{"compound": "Zr2Ti2CrN5", "space_group": "R3m", "system": "neutral Ti-on-Zr antisite (site 2 of 2), 40-atom cell", "method": "PBEsol+DMFT", "maximum long-time d-shell magnetic moment in the paramagnetic phase [μB]": 2.461, "largest instantaneous d-shell magnetic moment [μB]": 2.790}
{"compound": "Al1 Co1 Ni1", "space_group": "I4_1md, no. 109", "system": "substitutional Ge impurity at the Al site (GeAl) (next to 2 Al, 6 Co and 4 Ni), 25% Ge", "method": "PBEsol+DMFT", "maximum long-time d-shell magnetic moment in the paramagnetic phase [μB]": 0.752, "largest instantaneous d-shell magnetic moment [μB]": 1.522}
{"compound": "As2 Fe1 O6 Sr2", "space_group": "C2/m, no. 12", "system": "neutral Sr vacancy (VSr), 33-atom cell", "method": "PBEsol+DMFT", "maximum long-time d-shell magnetic moment in the paramagnetic phase [μB]": 4.755, "largest instantaneous d-shell magnetic moment [μB]": 4.779}
{"compound": "ScRuCoP2", "space_group": "I-4m2", "system": "(100) surface, 5.7 Å film", "method": "PBEsol+DMFT", "maximum long-time d-shell magnetic moment in the paramagnetic phase [μB]": 0.188, "largest instantaneous d-shell magnetic moment [μB]": 1.453, "quasiparticle mass enhancement": 1.230}
{"compound": "Cu3 S8 Ti3", "space_group": "R-3m, no. 166", "method": "PBEsol+DMFT", "maximum long-time d-shell magnetic moment in the paramagnetic phase [μB]": 0.043, "largest instantaneous d-shell magnetic moment [μB]": 1.461, "quasiparticle mass enhancement": 1.039}
{"compound": "Ru4Co7Ni", "space_group": "P3m1", "system": "Cu substituting for Ru (site 3 of 4), 25% Cu", "method": "PBEsol+DMFT", "maximum long-time d-shell magnetic moment in the paramagnetic phase [μB]": 0.882, "largest instantaneous d-shell magnetic moment [μB]": 1.665}
{"compound": "Ag3 F7 Mn1", "system": "(010)-oriented film, about 11 Å thick (on the ordered crystal's own axes), with Na for the outermost Ag", "method": "PBEsol+DMFT", "maximum long-time d-shell magnetic moment in the paramagnetic phase [μB]": 2.954, "largest instantaneous d-shell magnetic moment [μB]": 3.077}
{"compound": "Au1 Ni5 Se8", "space_group": "F-43m, no. 216", "system": "neutral Ni vacancy (VNi) (4-fold site), 28-atom cell", "method": "PBEsol+DMFT", "maximum long-time d-shell magnetic moment in the paramagnetic phase [μB]": 0.146, "largest instantaneous d-shell magnetic moment [μB]": 1.094}
{"compound": "tetragonal iron hemiboride", "method": "PBEsol+DMFT", "maximum long-time d-shell magnetic moment in the paramagnetic phase [μB]": 1.064, "largest instantaneous d-shell magnetic moment [μB]": 2.024}
{"compound": "Al3 Rh1", "space_group": "P6_3/mmc, no. 194", "method": "PBEsol+DMFT", "maximum long-time d-shell magnetic moment in the paramagnetic phase [μB]": 0.017, "largest instantaneous d-shell magnetic moment [μB]": 1.108, "quasiparticle mass enhancement": 1.016}
{"compound": "potassium chromium disulfide", "space_group": "P-3m1, no. 164", "method": "PBEsol+DMFT", "maximum long-time d-shell magnetic moment in the paramagnetic phase [μB]": 3.144, "largest instantaneous d-shell magnetic moment [μB]": 3.345}
{"compound": "Al1 Ga4 Pd1", "space_group": "I4/mcm, no. 140", "system": "neutral Ga on the Al site (GaAl), 24-atom cell", "method": "PBEsol+DMFT", "maximum long-time d-shell magnetic moment in the paramagnetic phase [μB]": 0.000, "largest instantaneous d-shell magnetic moment [μB]": 0.784}